{"compound": "NbCrTe₅(001) slab", "space_group": "P2₁/m, No. 11", "system": "20.1 Å thick film", "method": "PBEsol", "mean NN distance [angstrom]": 2.723, "film thickness measured between the outermost atomic centers [angstrom]": 18.25, "smallest interatomic separation [angstrom]": 2.574}
{"compound": "YCu₃P₂", "space_group": "P1̄, No. 2", "system": "v_P× center (5-fold site), 24-atom simulation cell", "method": "PBEsol", "D(E) averaged from about 0.4 eV below to about 0.4 eV above E_F [states/eV per atom]": 0.250}
{"compound": "LaSc2Al3", "space_group": "P4/mmm", "method": "MACE-MPA-0 (machine-learned potential)", "heat of formation [eV atom⁻¹]": -0.41}
{"compound": "In₃N₂P(100) slab", "space_group": "Imm2, No. 44", "system": "3.7 Å thick film", "method": "HSE06", "computed energy gap [eV]": 2.32}
{"compound": "Ti₂RuNi₂Al₅", "space_group": "P4/mmm, No. 123", "system": "Cd_Al center (13-fold site), substitution level 1/20", "method": "r²SCAN", "cell length a [angstrom]": 2.906, "c lattice constant [angstrom]": 16.58, "mean distance between the dopant and its 13 nearest neighbours [angstrom]": 2.808, "per-atom volume change ΔV/V_0 [%]": 0.853}
{"compound": "Fr₄HfTe₄", "space_group": "I4̄2m, No. 121", "method": "PBEsol", "frequency of the lowest Γ-point optical mode (negative values denote imaginary frequencies) [1/cm]": 23.78, "ε_∞ (isotropic average)": 4.351, "static refractive index n(0) averaged over directions": 2.086, "n_e − n_o": -0.004}
{"compound": "Nb₂WS₆", "space_group": "C2/m, No. 12", "method": "r2SCAN+D3(BJ)", "heat of formation [eV atom⁻¹]": -1.09}
{"compound": "tetragonal PbTiO₃", "space_group": "P4mm, No. 99", "system": "Mg_Ti center, substitution level 1/8", "method": "HSE06", "computed largest E_g near the Fermi energy [eV]": 2.964, "computed energy separation between the highest filled and lowest empty states [eV]": 0.000}
{"compound": "KSrSb(101̄0) slab", "space_group": "P6₃/mmc, No. 194", "system": "20.0 Å thick film", "method": "PBEsol", "computed energy gap [eV]": 0.00}
{"compound": "Hf5IrGa2", "space_group": "Fmmm", "system": "neutral Hf vacancy (4-fold site), 32-atom cell", "method": "SOGGA", "D(E) averaged from about 0.4 eV below to about 0.4 eV above E_F [states/eV per atom]": 1.003}
{"compound": "Sc₅SiS₅", "space_group": "C2/m, No. 12", "method": "MACE-MPA-0 (machine-learned potential)", "average volume per atom [A^3/atom]": 19.7}
{"compound": "Mg₂CuInSe₄", "space_group": "Cm, No. 8", "system": "v_In× center, relative to the pure elements, supercell of 32 atoms", "method": "SevenNet-0 (machine-learned potential)", "defect formation energy [eV]": 2.70}
{"compound": "MnCo₅(110) slab", "space_group": "P4/mmm, No. 123", "system": "3.4 Å thick film", "method": "PBEsol", "E_surf [J m⁻²]": 2.95}
{"compound": "PdNiAuIn₂(112̄0) slab", "space_group": "P3m1, No. 156", "system": "6.6 Å thick film", "method": "HISS", "computed energy gap [eV]": 0.00}
{"compound": "HgWO₄", "space_group": "C2/c, No. 15", "system": "Zn_Hg center, substitution level 1/4", "method": "HSE06", "computed largest E_g near the Fermi energy [eV]": 3.832, "computed energy separation between the highest filled and lowest empty states [eV]": 3.832}
{"compound": "B₃N₂P(100) slab", "space_group": "I4̄m2, No. 119", "system": "6.9 Å thick film", "method": "HSE06", "computed E_g (direct) [eV]": 1.622}
{"compound": "Sr₃As₂(010) slab", "space_group": "Immm, No. 71", "system": "11.9 Å thick film", "method": "PBEsol", "ionization energy [eV]": 3.04}
{"compound": "CoPtCu(110) slab", "space_group": "I4mm, No. 107", "system": "11.3 Å thick film", "method": "PBEsol", "mean NN distance [angstrom]": 2.470, "film thickness measured between the outermost atomic centers [angstrom]": 9.469, "smallest interatomic separation [angstrom]": 2.399}
{"compound": "Hf6CN5", "space_group": "P2/m", "system": "neutral O interstitial, 24-atom cell, from the pure elements", "method": "OFR2", "remark": "doubtful: it includes the strain energy of another functional's geometry", "defect formation energy [eV]": -0.57}
{"compound": "Ni6Zn2C", "space_group": "Fm-3m", "method": "PBEsol", "heat of formation [eV atom⁻¹]": -0.22}
{"compound": "InAl₂GaP₃As", "space_group": "Pm, No. 6", "method": "HSE12", "remark": "doubtful", "effective mass of electrons [m_e]": 0.32}
{"compound": "CoAgAl₂", "space_group": "I4̄m2, No. 119", "method": "HSE06", "D(E) averaged from about 0.4 eV below to about 0.4 eV above E_F [states/eV per atom]": 0.259}
{"compound": "Y₆BSe₃S₂", "space_group": "C2/m, No. 12", "method": "r²SCAN", "average volume per atom [A^3/atom]": 22.4}
{"compound": "HfCoSn", "space_group": "P6̄2c, No. 190", "method": "HISS", "D(E) averaged from about 0.4 eV below to about 0.4 eV above E_F [states/eV per atom]": 0.253}
{"compound": "Z-phase NbCrN", "system": "Nᵢ× center, relative to the pure elements, supercell of 24 atoms", "method": "HSE06", "remark": "doubtful: it includes the strain energy of another functional's geometry", "defect formation energy [eV]": 0.15}
{"compound": "CaNbBi₂O₈", "space_group": "Cmmm, No. 65", "method": "PBEsol", "computed energy gap [eV]": 0.00}
{"compound": "Y2Si2O7", "space_group": "P43212", "method": "PBEsol", "effective mass of electrons [m_e]": 0.81}
{"compound": "Al₂CO", "space_group": "I4̄2d, No. 122", "method": "r²SCAN", "average volume per atom [A^3/atom]": 11.1}
{"compound": "Ga₃PAs₂", "space_group": "Cc, No. 9", "method": "r²SCAN", "heat of formation [eV atom⁻¹]": -0.48}
{"compound": "Si₅C₃(112̄0) slab", "space_group": "P3m1, No. 156", "system": "7.9 Å thick film", "method": "HSE06", "vacuum work function [eV]": 4.94}
{"compound": "CaTi₂O₄", "space_group": "Cmcm, No. 63", "system": "Se_O center (next to 2 Ca and 3 Ti), substitution level 1/24", "method": "HSE06", "D(E) averaged from about 0.4 eV below to about 0.4 eV above E_F [states/eV per atom]": 0.036}
{"compound": "TaMo₇Ga₄C₄", "space_group": "C2/m, No. 12", "system": "two solute atoms near each other", "method": "r2SCAN+SOC", "D(E) averaged from about 0.4 eV below to about 0.4 eV above E_F [states/eV per atom]": 0.545}